MnFeCo2 intermetallic (space group P4/mmm) | r2SCAN | largest atom-resolved magnetic moment 3.25 μ_B | μ_0M 2.33 T | magnitude of the spin polarisation P at the Fermi energy 20 % | lowest energy among non-FM spin configurations, referenced to FM 254 meV per magnetic atom
lithium cerium oxide (LiCeO2) (space group P21/c) | r2SCAN (remark: the magnetic order is undecided) | largest atom-resolved magnetic moment 0.92 μ_B | μ_0M 0.23 T | lowest energy among non-FM spin configurations, referenced to FM 0.0 meV per magnetic atom
Pr2CrN3 (space group Immm) | r2SCAN+rVV10 (remark: 4f moments left out) | largest atom-resolved magnetic moment 2.05 μ_B | μ_0M 0.00 T | magnitude of the spin polarisation P at the Fermi energy 0.00 % | lowest energy among non-FM spin configurations, referenced to FM -174 meV per magnetic atom
NbCa35N12Te18 (space group P1) | r2SCAN+rVV10 (remark: the magnetic order is undecided) | largest atom-resolved magnetic moment 1.24 μ_B | μ_0M 0.02 T | lowest energy among non-FM spin configurations, referenced to FM -1 meV per magnetic atom
Ir2Cd2O7 pyrochlore | r2SCAN+rVV10 (remark: the magnetic order is undecided) | largest atom-resolved magnetic moment 0.44 μ_B | μ_0M 0.08 T | magnitude of the spin polarisation P at the Fermi energy 29 % | lowest energy among non-FM spin configurations, referenced to FM -3 meV per magnetic atom
Mn3Ga4 intermetallic (space group P4/mmm) | r2SCAN | largest atom-resolved magnetic moment 3.48 μ_B | μ_0M 0.38 T | magnitude of the spin polarisation P at the Fermi energy 12 % | lowest energy among non-FM spin configurations, referenced to FM -4 meV per magnetic atom
cerium thorium silicide (CeThSi4) (space group I-4m2) | r2SCAN (remark: the magnetic order is undecided) | largest atom-resolved magnetic moment 0.79 μ_B | μ_0M 0.00 T | magnitude of the spin polarisation P at the Fermi energy 0.00 % | lowest energy among non-FM spin configurations, referenced to FM -2 meV per magnetic atom
titanium aluminum antimonide (Ti6AlSb) (space group Pm-3) | r2SCAN | largest atom-resolved magnetic moment 0.79 μ_B | μ_0M 0.58 T | magnitude of the spin polarisation P at the Fermi energy 0.00 % | lowest energy among non-FM spin configurations, referenced to FM 7 meV per magnetic atom
magnesium manganese tungsten oxide (Mg2MnWO6) (space group R3) | r2SCAN | largest atom-resolved magnetic moment 3.99 μ_B | μ_0M 0.00 T | lowest energy among non-FM spin configurations, referenced to FM -13 meV per magnetic atom
zinc nickel oxide (ZnNiO2) (space group R-3m) | r2SCAN+U | largest atom-resolved magnetic moment 1.69 μ_B | μ_0M 0.00 T | lowest energy among non-FM spin configurations, referenced to FM -6 meV per magnetic atom
Mn7ZnN2 (space group P4/mmm) | r2SCAN+rVV10 (remark: the magnetic order is undecided) | largest atom-resolved magnetic moment 3.84 μ_B | μ_0M 1.12 T | magnitude of the spin polarisation P at the Fermi energy 39 % | lowest energy among non-FM spin configurations, referenced to FM -124 meV per magnetic atom
Sn8Ge7WF48 (space group Fmmm) | r2SCAN0 (remark: the magnetic order is undecided) | largest atom-resolved magnetic moment 0.90 μ_B | μ_0M 0.02 T
CeCoAl4 intermetallic (space group Pmma) | r2SCAN (remark: the magnetic order is undecided) | largest atom-resolved magnetic moment 0.91 μ_B | μ_0M 0.12 T | magnitude of the spin polarisation P at the Fermi energy 72 %
manganese ruthenium silicide (MnRu16Si15) (space group Fm-3m) | r2SCAN (remark: the magnetic order is undecided) | largest atom-resolved magnetic moment 3.77 μ_B | μ_0M 0.13 T | magnitude of the spin polarisation P at the Fermi energy 28 %
Sr2NiRh3 intermetallic (space group R-3m) | r2SCAN | largest atom-resolved magnetic moment 0.50 μ_B | μ_0M 0.01 T | magnitude of the spin polarisation P at the Fermi energy 15 % | lowest energy among non-FM spin configurations, referenced to FM -7 meV per magnetic atom
iron nickel phosphide (FeNiP) (space group P-62m) | r2SCAN | largest atom-resolved magnetic moment 2.63 μ_B | μ_0M 0.00 T | magnitude of the spin polarisation P at the Fermi energy 0.00 % | lowest energy among non-FM spin configurations, referenced to FM -65 meV per magnetic atom